Calculated properties

clean Mo(110) surface, full inhibitor layer of benzaldehyde (bound by benzaldehyde → C7H5O* + ½ H2), 1.54 nm² surface unit cell, packing density 2.0 molecules/nm²
functional: r2SCAN+rVV10
maximum opening diameter after the weakest-bound molecule is lost: 6.7 Å
surface coverage θ from the molecules' van der Waals radii: 0.80
diameter of the largest opening between the molecules: 2.3 Å
mean z$_{top}$ of the molecules above the surface: 2.9 Å

Ru (ruthenium metal) (No. 225), slip by 1/2[110] on the (001) plane
functional: DFT-r2SCAN
length of the slip vector, b: 2.677 Å

clean W(110) vs. amorphous SiO$_2$ with 4.1 OH/nm², initial uptake of methoxo(methyl)bis(methylcyclopentadienyl)hafnium after the inhibitor trimethoxy(propyl)silane (100 Pa; a layer with a one-molecule gap in each cell wherever it stays), precursor gas at 10 Pa
functional: transition-state theory on optB88-vdW//r2SCAN+rVV10 (no better than guessing on published processes)
remark: r2SCAN+rVV10 missed its lab check on sticking probabilities; first steps on ideal surfaces, not a film's selectivity; one patch of a glass that a learned potential made; the limits are for a further step that takes 1 s or no time; the reference surface relaxed to a lower form; the slab has a lower form; this approach missed its lab check on selectivity
lower bound on log10 of the ratio of uptake rates, W(110) to SiO$_2$, at 150 °C: -4.6
upper bound of log_10(r_W(110)/r_SiO$_2$), r = uptake rate, at 150 °C: 0.0

clean Ge(001)-2x1, reaction Sb (adatom) + Ge (top layer) → Sb (top layer) + Ge (adatom) (an adatom's exchange into the top layer), 2.56 nm² surface cell
functional: r2SCAN+rVV10
remark: not checked against measurements
ΔE$_{rxn}$: -0.26 eV

O interstitial in an amorphous Ga-Zn mixed oxide (Ga:Zn = 1:2 by moles of metal), Fermi energy at the conduction band edge, ½O$_2$ reference, site relaxing to an O–O peroxide dimer in the 0 charge state, with Ga at 1.90 Å and Zn at 2.08 Å on one end, two Zn at 1.92 and 1.98 Å on the other
functional: HISS
remark: a learned potential made the glass; not checked against measurements, and a related check on crystals missed; a single hole may be bound too weakly; one site in one model; a lower form of another sort isn't counted
formation energy in charge state -1: -0.51 eV

amorphous InGaZnO$_4$ with a low mass density of 4.75 g cm⁻³, Zn atom (bonded to 4 O; 3.16 Å from the defect) at an O vacancy holding one H (charge +1; as H on metal; the missing O was bonded to 2 Ga and 1 Zn; nearest metals Zn at 2.0 Å, Ga at 2.5 Å, Ga at 3.3 Å, In at 3.6 Å and In at 3.7 Å)
functional: HSE06 on r2SCAN geometries
remark: such values missed their lab check; a learned potential made the glass; includes a lasting rearrangement of the glass; the sign means little, as η is near 1
C_Q (e²qQ/h) of ⁶⁷Zn: -16.0 MHz

gaseous CH2SiH3⁻, singlet, anion of: silylmethyl radical
functional: ωB97X-D3(BJ)
internuclear separation R(Si–C): 1.776 Å
internuclear distance of the C–H bond: 1.092 Å
shortest Si–H bond length: 1.513 Å
longest Si–H bond length: 1.541 Å

H$_2$O$_2$* on m-HfO$_2$(001) fluorinated with 7.6 bridging F per nm², molecular adsorption, coverage 0.95 nm⁻²
functional: r2SCAN+rVV10
remark: not checked against measurements; one of several forms of this termination; the surface is metastable, as it has a lower form
adsorption energy, negative when adsorption is favourable: -1.55 eV

gas-phase reaction Hf(CH3O)3Cp + cyclo[NHSiH2NHSiH2] → Hf(cyclo[NSiH2NHSiH2])(CH3O)2Cp + CH3OH, second reactant: a molecular model of a silazane ring of two Si; surface modeled: silicon nitride
functional: PW6B95-D3(BJ)//ωB97X-D3(BJ)
remark: not checked against measurements; a structure keeps a stray imaginary mode
ΔH of reaction at 298 K: 33.3 kJ/mol

AlN(0001), with three F for every four top Al atoms, etch step *AlF2 + HF(g) → *AlF2-F + H (on 1 N) (HF splitting its H-F bond), 1.00 nm² surface cell
functional: rev-vdW-DF2//r2SCAN+rVV10
remark: not checked against measurements; the polar slab has an unscreened field
activation barrier relative to the adsorbed reactants: 1.23 eV
barrier height relative to the separated reactants: -0.19 eV

zinc-blende aluminum arsenide, Ge$_{\mathrm{Al}}$, q = +1, defect density 1×10²⁰ cm⁻³, without phonon-carrier scattering
functional: HSE06 (partly with r2SCAN force constants) + T-matrix and Boltzmann transport
remark: the same calculation in r2SCAN missed its lab check on dopants that give free carriers
mean phonon-defect scattering rate τ⁻¹ at 0.5 THz from the mass perturbation V$_M$ alone: 0.0060 ns⁻¹
mean phonon-defect scattering rate τ⁻¹ at 1 THz from the mass perturbation V$_M$ alone: 0.12 ns⁻¹
mean phonon-defect scattering rate τ⁻¹ at 1.5 THz from the mass perturbation V$_M$ alone: 0.89 ns⁻¹
mean phonon-defect scattering rate τ⁻¹ at 2 THz from the mass perturbation V$_M$ alone: 5.9 ns⁻¹
mean phonon-defect scattering rate τ⁻¹ at 3 THz from the mass perturbation V$_M$ alone: 26 ns⁻¹
mean phonon-defect scattering rate τ⁻¹ at 4 THz from the mass perturbation V$_M$ alone: 15 ns⁻¹

gaseous Ti(C7H9N)Br4 (C7H9N has SMILES Cc1cccc(C)n1), from the crystal with space group C2, 2 formula units per primitive cell
functional: rev-vdW-DF2
dipole moment μ: 6.85 D
lowest harmonic vibrational frequency: 46 cm⁻¹
average Ti–Br bond length: 2.403 Å
average Ti–N bond length: 2.243 Å

an adlayer of CH on Co/Si-terminated CoSi2(110), 1.21 nm² cell
functional: RPBE//rev-vdW-DF2
remark: not checked against measurements; the surface itself rearranges; lies above a mixture of thinner and denser layers in rev-vdW-DF2
mean energy of formation per adsorbate from CH$_4$(g) and H$_2$(g) at 7.4 per nm²: 1.70 eV

gas-phase dissociative electron attachment e⁻ + HfCpH3 → HfH3⁻ + Cp
functional: B2GP-PLYP-D3(BJ)//ωB97X-D3(BJ)
remark: not checked against measurements; a ground state's spin is unsure
minimum energy thermochemically required for the reaction at 0 K: 4.63 eV

YAG (yttrium aluminum garnet) (No. 230), Ge$_{\mathrm{Y}}$
functional: DD-RSH-CAM
remark: the host's gap may be too wide; this method missed its lab check
ε(+/-) − E$_v$: 4.56 eV
E$_c$ − ε(+/-): 3.53 eV

reaction AlF$_3$(CO)(g) + e⁻ → AlF$_3$⁻(g) + CO(g)
functional: r2SCAN-D4//ωB97X-D3(BJ)
remark: not checked against measurements
minimum energy thermochemically required for the reaction at 0 K: -0.40 eV

amorphous phase of In-Ga-Zn-O with 3:2:1 cation stoichiometry, In atom (bonded to 4 O; to 5 O without the defect; 2.74 Å from the defect) at an O vacancy holding two H (charge +2; as one H on metal and a hydroxyl; the missing O was bonded to 2 In, 1 Ga and 1 Zn; nearest metals Ga at 1.9 Å, Zn at 2.4 Å, In at 2.7 Å, In at 3.0 Å and In at 3.7 Å)
functional: LAK on r2SCAN geometries
remark: such values missed their lab check, which had only other elements; a learned potential made the glass
¹¹⁵In NMR quadrupolar coupling parameter C_Q: -399 MHz

CF_ad → C$_{ad}$ + F_ad on the (111) surface of Ir
functional: optB88-vdW//rev-vdW-DF2
remark: the same calculation in rev-vdW-DF2 missed its lab check
E$_{TS}$ − E$_{IS}$, with the adsorbed reactant as initial state: 1.55 eV

splitting of surface-bound BN into adsorbed boron and nitrogen atoms on Al/Ni-terminated NiAl(110)
functional: r2SCAN+rVV10//rev-vdW-DF2
remark: not checked against measurements
reaction energy relative to isolated adsorbed species, without coadsorbate interactions: 0.63 eV

the gas-phase ion-pair formation e⁻ + MoBr2(CO)2 → MoBr(CO)2⁺ + Br⁻ + e⁻
functional: r2SCAN-D4//ωB97X-D3(BJ)
remark: not checked against measurements; a ground state's spin is unsure
minimum energy thermochemically required for the reaction at 0 K: 8.15 eV

hexafluorobutadiene adsorbed on bare α-quartz SiO2(0001), closed by siloxane bridges, molecular adsorption, coverage 0.70 nm⁻²
functional: r2SCAN+rVV10
adsorbate charge state from Bader charge analysis (net charge, electron gain negative): -0.01 e
vacuum level shift upon adsorption: 0.00 eV

aqueous [MnF$_2$(H$_2$O)$_4$]⁺/[MnF$_2$(H$_2$O)$_4$] redox couple
functional: ωB97M-V/C-PCM//B3LYP-D4 with no outer waters and a literature proton hydration energy
remark: the same calculation in ωB97M-V/SMD missed its lab check
standard potential E° vs. SHE: 1.00 V

non-crystalline TiO$_2$, one He atom
functional: r2SCAN on r2SCAN+rVV10 geometries
remark: not checked against measurements; a learned potential made the glass; in some cells what the saddle joins is unconfirmed, or the barrier is only a lower bound for its path
median permeation barrier over 5 cells (highest point on the lowest-barrier path through the glass, relative to the free gas): 1.33 eV
diffusion energy barrier ΔE$_{diff}$ (top of the easiest pathway through the glass, with the lowest-energy site as zero), median value for 5 cells: 1.13 eV

gas-phase dissociative ionization e⁻ + EtCHO → CH3CHCHO⁺ + H + 2 e⁻, parent molecule: propanal
functional: ωB97M-V//ωB97X-D3(BJ)
minimum energy thermochemically required for the reaction at 0 K: 12.45 eV

orthorhombic platinum silicide, at the r2SCAN equilibrium geometry, lattice constants ordered b < a < c
functional: r2SCAN with spin–orbit coupling + Boltzmann transport with a constant relaxation time
remark: the same calculation in r2SCAN missed its lab check on Hall coefficients for a constant mean free path; the lattice has imaginary phonons at 295 K in one or more functionals; the mean Hall coefficient's sign depends on the scattering that is assumed
ordinary R$_H$ at 295 K (H ∥ a, low-field limit, negative if electron-like): 2.66 ×10⁻¹⁰ m³/C
initial slope dρ_H/dB of the ordinary Hall resistivity for B ∥ b at 295 K (negative if electron-like): -3.75 ×10⁻¹⁰ m³/C
ordinary part of the weak-field Hall coefficient at 295 K for H//c (R$_H$ < 0 if electron-like): 3.25 ×10⁻¹⁰ m³/C
orientationally averaged weak-field ordinary Hall coefficient at 295 K: 0.720 ×10⁻¹⁰ m³/C

monoclinic ZrO2 (P21/c), Ba on Zr's site
functional: DFT-HSE06
q$_{min}$ (lowest stable charge state): -2 e

a-In-Ga-Zn-O (In:Ga:Zn = 1:1:4) containing an O_i defect, charge -2, as an oxide ion, with O bonded to Zn at 1.97 Å, Zn at 2.00 Å, Zn at 2.05 Å, Zn at 2.11 Å
functional: DFT-r2SCAN
remark: a learned potential made the glass
ω$_{max}$ of the defect (harmonic, host fixed): 502 cm⁻¹
Bader charge q$_{Bader}$ of that O: -1.28 e

a shorted capacitor of wurtzite Al0.67Sc0.33N (0001) between Ti(0001) electrodes, 8 cation planes thick, ordered alloy with zigzag chains of the rarer cation, hcp Ti strained to fit the film, single domain
functional: r2SCAN+rVV10
remark: not checked against measurements
average out-of-plane polar cation–anion displacement in the bulk: 0.50 Å

amorphous phase of In-Ga-Zn-O with 1:2:1 cation stoichiometry, Ga atom (bonded to 5 O; to 6 O without the defect; 3.99 Å from the defect) at an O vacancy holding one H (charge +1; as H on metal; the missing O was bonded to 3 Ga; nearest metals Ga at 1.9 Å, Ga at 2.3 Å, Ga at 2.3 Å, Zn at 2.5 Å and Ga at 3.4 Å)
functional: HSE06 on r2SCAN geometries
remark: such values missed their lab check; a learned potential made the glass
⁷¹Ga QCC (C_Q): 21.9 MHz

pseudomorphic Ag on Zr(0001), 2 monolayers
functional: r2SCAN+rVV10
remark: the slab's magnetism may be an artefact
work function: 4.27 eV
minimum first-layer–substrate Zr distance: 2.98 Å
magnitude of the Hirshfeld spin moment per top-layer atom: 0.00 μB
surface-layer d-band centre with respect to the Fermi level: -4.07 eV

layered hexagonal (held flat) Al0.67Sc0.33N with Zn on 18.8% of the cation sites and compensating vacancies on 6.25% of the N sites, stress-free, one quasi-random Al23Sc16Zn9N45 cell
functional: DFT-PBEsol
remark: the same calculation in HSE06 missed its lab check
computed VBM–CBM gap (counting any defect levels): 0.94 eV

2H-MoS2 (P63/mmc), C on S's site next to C on S's site, 2H polytype, at the measured lattice, charge 0, atom: Mo with 2 C at 2.02 to 2.03 Å and 4 S at 2.40 Å, 2.0 Å from the defect
functional: HSE06 ΔSCF on r2SCAN geometries
remark: such values missed their lab check, which had only other elements
change in molybdenum 3d binding energy from its perfect-crystal value: -0.36 eV